Calculated properties

Formula & Case & Theory & Remark & Theoretical E$_{g}$(strained) − E$_{g}$(unstrained) for the dopant-induced lattice strain alone [eV] \\
\hline
Ga-doped diamond (Fd-3m) with [Ga] = 5.5×10²¹ cm⁻³ (3.12 at.% on C sites) & periodic array of neutral dopants, at the undoped r2SCAN lattice & r2SCAN & not checked against measurements & -0.139 \\